At the PBEsol level, YZrNO2 (space group I2_12_12_1, no. 24) (at 8 GPa) shows a calculated band gap of 2.25 eV.
At the LDA level, Ir3Sn4 (space group C2/m, no. 12) (-2.4% uniaxial strain along [100]) shows a density of states within about 0.2 eV of the Fermi energy of 0.550 states/eV per atom.